Simulation summary

r²SCAN+rVV10 with HSE06 band edges gives the tetragonal ZnIn2Se4(100)/cubic GaAs(100) heterojunction, lattice match 2 a VBO (ZnIn2Se4 − GaAs) of -0.712 eV and a CBO (ZnIn2Se4 − GaAs) of -0.202 eV.
r2SCAN gives tetragonal BaO2 a shear modulus of elasticity of 40 GPa and a Young's modulus of 102 GPa.
r²SCAN+rVV10 with HSE06 band edges gives cubic Cu(110)/trigonal Ge2As2Te5(0001) (remark: this method failed a lab check: a barrier's change between two metals on one substrate) a Φ_Bn of -0.0620 eV and a Φ_Bp of 0.514 eV.
r²SCAN+rVV10 with HSE06 band edges predicts that I41/a ZrGeO4(001) on Pnma NdBO3(101) (remark: 4f levels left out) has a VBO (ZrGeO4 − NdBO3) of -0.524 eV and a CBO (ZrGeO4 − NdBO3) of -1.12 eV.
r²SCAN+rVV10 gives the cubic Au(110)/orthorhombic CsS(011) interface, lattice match 4 (remark: this method failed a lab check: work of separation) a work of separation of 0.571 J m-2.
r²SCAN+rVV10 predicts that I4/mcm Zr2Si(101) on F-43m GaP(110) (remark: this method failed a lab check: work of separation) has a work of separation of 2.03 J m-2.
r²SCAN+rVV10 predicts that Cmcm YGe3(010) on Fm-3m CoSi2(110) has a work of separation of 2.92 J m-2, a d_min (film–substrate) of 2.35 angstrom and a contact potential difference Φ(YGe3) − Φ(CoSi2) of 0.104 eV.
r²SCAN+rVV10 with HSE06 band edges gives P63/m Ca5P3O12F(11-20) on Fd-3m Si(111) a VBO (Ca5P3O12F − Si) of -3.54 eV and a CBO (Ca5P3O12F − Si) of 2.89 eV.